DFT results

r2SCAN+SOC gives a (110)-oriented tetragonal Ta₅Ru₃ surface (P4/mmm, no. 123) (11.2 Å slab) a work function φ of 4.51 eV. LDA gives a (11-20)-oriented trigonal AuInSb surface (P3m1, no. 156) (8.1 Å slab) (remark: doubtful) a work function φ of 4.60 eV. optB88-vdW gives a (110)-oriented tetragonal Ru₃Ir₂NiAl₂ surface (P4/mmm, no. 123) (7.7 Å slab) a work function φ of 4.97 eV. r2SCAN+SOC gives a (001)-oriented tetragonal IrRh₂ surface (I4₁/amd, no. 141) (17.1 Å slab) a work function φ of 5.37 eV. rev-vdW-DF2 predicts that a (100)-oriented orthorhombic LaPtGa₂Al surface (Imm2, no. 44) (12.8 Å slab) has a work function φ of 4.10 eV. PBEsol gives the (110) surface of Ag2Cu7 (Immm) (4.2 Å film) a work function φ of 4.79 eV. PBEsol gives the (100) surface of stannite Cu2HgGeS4 (I-42m) (10.9 Å film) a work function φ of 5.84 eV. PBEsol predicts that a (0001)-oriented film of Co (cobalt) (approx. thickness 10 Å, Ir instead of the outermost Co) has a work function φ of 5.49 eV. HSE06 gives a (100)-oriented orthorhombic YMn₂PN surface (Cmcm, no. 63) (7.1 Å slab) a work function φ of 3.29 eV. HSE06 gives a (001)-oriented orthorhombic MgZrRh surface (Pnma, no. 62) (4.1 Å slab) a work function φ of 2.83 eV. r2SCAN predicts that a (100)-oriented orthorhombic W₇Ag surface (Cmmm, no. 65) (7.9 Å slab) has a work function φ of 4.23 eV. HSE06 predicts that a (101)-oriented tetragonal CaSc₂In₃ surface (P4/mmm, no. 123) (13.6 Å slab) has a work function φ of 3.50 eV. HISS gives the (001) surface of HfCoSi (Pnma) (3.5 Å film) a work function φ of 3.60 eV. PBEsol gives a (110)-oriented monoclinic Ti₄AlSb surface (C2/m, no. 12) (3.4 Å slab) a work function φ of 3.24 eV. r2SCAN+SOC predicts that a (10-10)-oriented trigonal TiWP₂ surface (P-3m1, no. 164) (11.0 Å slab) has a work function φ of 4.64 eV. MS-B86bl predicts that the (0001) surface of Au2SnSb2 (R-3m) (8.0 Å film) has a work function φ of 4.24 eV. HSE06 predicts that a (001)-oriented film of MgYPd (film thickness ~13 Å, plane indexed on the ordered lattice, Lu replacing the outermost Y atoms) has a work function φ of 3.20 eV. HSE12s+SOC gives the (10-10) surface of La2Sc (R32) (3.6 Å film) a work function φ of 2.75 eV. LDA gives a (001)-oriented film of Sc₅Bi₄Se (film thickness ~15 Å, plane indexed on the ordered lattice, As replacing the outermost Bi atoms) a work function φ of 3.64 eV. HSE06 gives the (110) surface of Ni2GaSi (P4/mmm) (3.9 Å film) a work function φ of 4.89 eV. HISS gives a (001)-oriented orthorhombic Ti₃CN₂ surface (Cmcm, no. 63) (8.5 Å slab) a work function φ of 2.93 eV. LDA predicts that a (10-10)-oriented rhombohedral Pb₂Sn₂S₃Se surface (R-3m, no. 166) (6.0 Å slab) has a work function φ of 4.60 eV. LDA predicts that a sheet of VSn2Se6 (C2/m) (1 layer) has a work function φ of 5.73 eV. LDA gives a (100)-oriented film of Pt₂AgZn₂ (film thickness ~7 Å, plane indexed on the ordered lattice, Ni replacing the outermost Pt atoms) a work function φ of 4.59 eV. LDA gives a (11-20)-oriented rhombohedral Hf₃ZrCN₂ surface (R3m, no. 160) (6.4 Å slab) a work function φ of 3.07 eV. r2SCAN gives a (010)-oriented orthorhombic Ag₂CuAl₂ surface (Imm2, no. 44) (7.5 Å slab) a work function φ of 4.22 eV. HSE06 gives a (11-20)-oriented rhombohedral BaSrPdAl surface (R3m, no. 160) (4.4 Å slab) a work function φ of 2.46 eV. r2SCAN+rVV10 gives a (10-10)-oriented trigonal Y₃Pd₂Zn surface (P-3m1, no. 164) (8.5 Å slab) a work function φ of 3.36 eV. r2SCAN gives a (110)-oriented cubic CoV surface (Pm-3m, no. 221) (6.1 Å slab) (remark: doubtful) a work function φ of 4.48 eV. HSE06 predicts that the (110) surface of Zr2Pt2GaBi (I-42d) (4.5 Å film) has a work function φ of 3.84 eV. PBEsol gives a (010)-oriented monoclinic PtNiGe₂ surface (P2₁/m, no. 11) (7.2 Å slab) a work function φ of 4.76 eV. optB86b-vdW predicts that the (0001) surface of PtPd3Bi8 (R-3) (11.7 Å film) has a work function φ of 4.02 eV.